Computed values

[r2SCAN] beta-gallium(III) oxide, pair made of a vacant Ga site and Ga-site Zr, at Ga sites with 4 O neighbors (average 1.84 Å) and 4 O neighbors (average 1.84 Å), spin moment 2 μB in the +2 charge state and 1 μB in the +1 charge state (remark: the same atoms are lower as another defect; one charge is never the lowest (negative U); the spin is unsure; the pair isn't bound at some charges; one vibration describes it poorly; from an extrapolated curve; such values missed their lab check): Huang Rhys factor (charge +2, from the geometry of charge +1) = 56
[HSE06] monoclinic hafnia, pair made of a vacant O site and O-site N, on O bonded to 3 Hf at 2.08 Å on average and O bonded to 3 Hf at 2.08 Å on average, magnetization 0 μB per cell at charge +3 and 1 μB per cell at charge +2, not the lowest-energy form at charge +3 (remark: a lower electronic state was found; one charge is never the lowest (negative U); one vibration describes it poorly; such values missed their lab check): Huang Rhys factor (charge +3, from the geometry of charge +2) = 34, effective phonon energy (charge +3, along the +3/+2 configuration coordinate) = 61 meV, Huang Rhys factor (charge +2, from the geometry of charge +3) = 96, effective phonon energy (charge +2, along the +3/+2 configuration coordinate) = 36 meV